hexagonal CuZrGe (P63/mmc); PET-OMat-S (machine-learned potential); isotropic shear modulus μ (Hill approximation): 68.30 GPa; VRH Young's modulus: 173.1 GPa; C11: 252.9 GPa; C12: 75.55 GPa; C13: 100.8 GPa; C33: 121.8 GPa
monoclinic Ta2BaO6 (C2/m); PET-OMAD-S (machine-learned potential); isotropic shear modulus μ (Hill approximation): 43.88 GPa; VRH Young's modulus: 113.0 GPa; Poisson's ratio (Voigt–Reuss–Hill average): 0.287; polycrystalline longitudinal sound velocity: 4.567 km s⁻¹; transverse elastic wave velocity in the polycrystal: 2.494 km s⁻¹; Debye temperature from elastic constants: 331.7 K
orthorhombic AgRb3Cs2O2Te (Pmm2); GAM; isotropic shear modulus μ (Hill approximation): 5.52 GPa; VRH Young's modulus: 15.00 GPa; ω_max(Γ) of the simulation cell: 450.3 1/cm; excess enthalpy over a mechanical mixture of P4/mmm Cs5AgO2Te and P4/mmm Rb5AgO2Te: 4.977 meV per atom; Poisson's ratio (Voigt–Reuss–Hill average): 0.357; polycrystalline longitudinal sound velocity: 2.586 km s⁻¹
trigonal V2ZrTa2N5 (P3m1); PET-OMAD-S (machine-learned potential); isotropic shear modulus μ (Hill approximation): 197.0 GPa; VRH Young's modulus: 482.9 GPa; C11: 544.0 GPa; C12: 145.7 GPa; C13: 141.5 GPa; C33: 708.8 GPa
cubic AuLiTe (F-43m); PET-MAD-S 1.6 (machine-learned potential); isotropic shear modulus μ (Hill approximation): 18.41 GPa; VRH Young's modulus: 49.79 GPa; C11: 67.47 GPa; C12: 50.29 GPa; C44: 30.49 GPa; Poisson's ratio (Voigt–Reuss–Hill average): 0.352
tetragonal NbAlO4 (I41md); MACE-MPA-0 (machine-learned potential); isotropic shear modulus μ (Hill approximation): 97.72 GPa; VRH Young's modulus: 251.1 GPa; C11: 352.4 GPa; C12: 49.96 GPa; C13: 142.2 GPa; C33: 412.8 GPa
cubic CuAu7 (Fm-3m); EAM (force field); isotropic shear modulus μ (Hill approximation): 32.49 GPa; VRH Young's modulus: 91.47 GPa; C11: 188.5 GPa; C12: 153.9 GPa; C44: 49.48 GPa; Poisson's ratio (Voigt–Reuss–Hill average): 0.408
trigonal InRbGeBr6 (P312); DFT-PBEsol; isotropic shear modulus μ (Hill approximation): 4.33 GPa; VRH Young's modulus: 11.64 GPa; C11: 23.98 GPa; C12: 14.20 GPa; C13: 9.38 GPa
hexagonal Ag5Ti (P-62m); PET-OMAD-S (machine-learned potential); isotropic shear modulus μ (Hill approximation): 43.95 GPa; VRH Young's modulus: 117.7 GPa; C11: 191.5 GPa; C12: 102.2 GPa; C13: 76.10 GPa; C33: 207.2 GPa
tetragonal AlGa2YAs4 (I-42m); DFT-PBEsol; isotropic shear modulus μ (Hill approximation): 14.53 GPa; VRH Young's modulus: 40.40 GPa; C11: 77.35 GPa; C12: 52.66 GPa; C13: 52.88 GPa
tetragonal AlHg2CuTe4 (I-4); DFT-PBEsol; isotropic shear modulus μ (Hill approximation): 18.89 GPa; VRH Young's modulus: 50.20 GPa; C11: 64.63 GPa; C12: 41.21 GPa; C13: 41.25 GPa; C33: 63.51 GPa
hexagonal YCaB4 (P6/mmm); PET-OMat-S (machine-learned potential); isotropic shear modulus μ (Hill approximation): 109.5 GPa; VRH Young's modulus: 252.6 GPa; C11: 278.4 GPa; C12: 59.37 GPa; C13: 32.89 GPa; C33: 288.3 GPa